Computed values

With r2SCAN, we obtain for orthorhombic Y3ZnSn2 [Pnma, no. 62] a nearest neighbours (Zn–Sn) of 2.70 Å, a nearest neighbours (Y–Zn) of 2.91 Å and a nearest neighbours (Y–Sn) of 3.09 Å. Calculations on tetragonal CaPt3As [I4mm, no. 107] with r2SCAN yield a nearest neighbours (Pt–As) of 2.32 Å and a nearest neighbours (Ca–Pt) of 3.00 Å. With r2SCAN+rVV10, we obtain for hexagonal Sr3Ca2Sb3 [P63/mcm, no. 193] a nearest neighbours (Sr–Sb) of 3.23 Å and a nearest neighbours (Ca–Sb) of 3.39 Å. Calculations on triclinic BaSiB2Se6 [P1, no. 1] with r2SCAN yield a nearest neighbours (B–Se) of 2.04 Å, a nearest neighbours (Si–Se) of 2.26 Å and a nearest neighbours (Ba–Se) of 3.44 Å. With r2SCAN, we obtain for Sr2Pd3InSn4 [P-4m2] a nearest neighbours (Pd–Sn) of 2.65 Å, a nearest neighbours (In–Sn) of 2.84 Å and a nearest neighbours (Sr–Sn) of 3.48 Å. Calculations on monoclinic LiCeBrCl4 [C2/m, no. 12] with r2SCAN+rVV10 yield a nearest neighbours (Li–Cl) of 2.34 Å, a nearest neighbours (Ce–Cl) of 2.63 Å and a nearest neighbours (Ce–Br) of 2.76 Å. With r2SCAN+rVV10, we obtain for monoclinic C5H9BCl3CuNO3 [Cc, no. 9] a nearest neighbours (H–Cl) of 2.11 Å and a nearest neighbours (Cu–Cl) of 2.27 Å. With r2SCAN, we obtain for tetragonal Fe2RuZnN [P4/mmm, no. 123] a nearest neighbours (Fe–N) of 1.90 Å, a nearest neighbours (Ru–N) of 2.01 Å and a nearest neighbours (Ru–Zn) of 2.68 Å. Calculations on monoclinic Hf5VN6 [C2/m, no. 12] with r2SCAN yield a nearest neighbours (Hf–N) of 2.22 Å and a nearest neighbours (V–N) of 2.22 Å. Calculations on La6As2P3S [C2/m] with r2SCAN+rVV10 yield a nearest neighbours (La–P) of 2.99 Å, a nearest neighbours (La–As) of 3.03 Å and a nearest neighbours (La–S) of 3.05 Å. Calculations on tetragonal Cs3Pb2F7 [I4/mmm, no. 139] with r2SCAN yield a nearest neighbours (Pb–F) of 2.40 Å and a nearest neighbours (Cs–F) of 2.85 Å. Calculations on triclinic C17H38N4O3 [P1, no. 1] with r2SCAN+rVV10 yield a nearest neighbours (H–O) of 0.98 Å, a nearest neighbours (H–N) of 1.02 Å, a nearest neighbours (C–H) of 1.09 Å and a nearest neighbours (C–N) of 1.45 Å. Calculations on monoclinic Cs3U2NpSe6 [C2/m, no. 12] with r2SCAN+rVV10 yield a nearest neighbours (U–Se) of 2.96 Å, a nearest neighbours (Np–Se) of 2.97 Å and a nearest neighbours (Cs–Se) of 3.59 Å. Calculations on NiRh7 [Fm-3m] with r2SCAN yield a nearest neighbours (Ni–Rh) of 2.67 Å and a nearest neighbours (Rh–Rh) of 2.67 Å. With r2SCAN, we obtain for monoclinic K3Sc2US6 [C2/m, no. 12] a nearest neighbours (Sc–S) of 2.64 Å, a nearest neighbours (U–S) of 2.80 Å and a nearest neighbours (K–S) of 3.09 Å. With r2SCAN, we obtain for orthorhombic ZnMnTiS4 [Imma, no. 74] a nearest neighbours (Zn–S) of 2.31 Å, a nearest neighbours (Ti–S) of 2.44 Å and a nearest neighbours (Mn–S) of 2.46 Å. With r2SCAN+U, we obtain for SrCoPoO5 [C2/c] a nearest neighbours (Co–O) of 1.94 Å, a nearest neighbours (Po–O) of 2.04 Å and a nearest neighbours (Sr–O) of 2.49 Å. With r2SCAN, we obtain for Hf2Zn3Al [Pmm2] a nearest neighbours (Zn–Zn) of 2.46 Å, a nearest neighbours (Zn–Al) of 2.49 Å and a nearest neighbours (Hf–Zn) of 2.91 Å. Calculations on MnPd3Zn12 [P4/mmm] with r2SCAN yield a nearest neighbours (Zn–Zn) of 2.67 Å, a nearest neighbours (Pd–Zn) of 2.68 Å and a nearest neighbours (Mn–Zn) of 2.69 Å. With r2SCAN+rVV10, we obtain for monoclinic Y4SbAs2P [P2/m, no. 10] a nearest neighbours (Y–As) of 2.87 Å, a nearest neighbours (Y–P) of 2.91 Å and a nearest neighbours (Y–Sb) of 3.00 Å. With r2SCAN, we obtain for Zr3PbC2 [P63/mmc] a nearest neighbours (Zr–C) of 2.27 Å and a nearest neighbours (Zr–Pb) of 3.18 Å. Calculations on monoclinic LiTl3Te2Se6 [C2/m, no. 12] with r2SCAN+rVV10 yield a nearest neighbours (Li–Se) of 2.76 Å, a nearest neighbours (Te–Se) of 2.79 Å and a nearest neighbours (Tl–Se) of 3.16 Å. Calculations on triclinic C8H16CdCl4N6O2 [P-1, no. 2] with r2SCAN+rVV10 yield a nearest neighbours (N–H) of 1.02 Å, a nearest neighbours (C–H) of 1.09 Å, a nearest neighbours (C–O) of 1.21 Å, a nearest neighbours (C–N) of 1.31 Å, a nearest neighbours (H–Cl) of 2.17 Å and a nearest neighbours (Cd–Cl) of 2.47 Å. Calculations on monoclinic Cr2Ti2O7 [C2/m, no. 12] with r2SCAN+U yield a nearest neighbours (Ti–O) of 1.76 Å and a nearest neighbours (Cr–O) of 1.99 Å. With r2SCAN, we obtain for monoclinic La4RuCu [C2/c, no. 15] a nearest neighbours (La–Ru) of 2.78 Å and a nearest neighbours (La–Cu) of 3.12 Å. With r2SCAN, we obtain for monoclinic Rb2Tl2PdO6 [C2/m, no. 12] a nearest neighbours (Pd–O) of 2.02 Å, a nearest neighbours (Tl–O) of 2.30 Å and a nearest neighbours (Rb–O) of 2.82 Å. Calculations on rhombohedral Rb3(B12H12)At [R-3m, no. 166] with r2SCAN yield a nearest neighbours (B–H) of 1.20 Å, a nearest neighbours (Rb–H) of 3.06 Å and a nearest neighbours (H–At) of 3.51 Å. With r2SCAN+rVV10, we obtain for orthorhombic BaAgP [Cmcm, no. 63] a nearest neighbours (Ag–P) of 2.44 Å and a nearest neighbours (Ba–P) of 3.27 Å. With r2SCAN, we obtain for orthorhombic Ca2C3 [Fdd2, no. 43] a nearest neighbours (C–C) of 1.33 Å and a nearest neighbours (Ca–C) of 2.50 Å. With r2SCAN, we obtain for tetragonal SrMg2RuGa [P4/mmm, no. 123] a nearest neighbours (Ru–Ga) of 2.42 Å, a nearest neighbours (Mg–Ru) of 2.50 Å and a nearest neighbours (Sr–Mg) of 3.48 Å. With r2SCAN+U, we obtain for Bi2MnSnO6 [R3] a nearest neighbours (Sn–O) of 2.04 Å, a nearest neighbours (Mn–O) of 2.11 Å and a nearest neighbours (Bi–O) of 2.26 Å. Calculations on orthorhombic Ag3AsSe4 [Pmn21, no. 31] with r2SCAN+rVV10 yield a nearest neighbours (As–Se) of 2.35 Å and a nearest neighbours (Ag–Se) of 2.59 Å.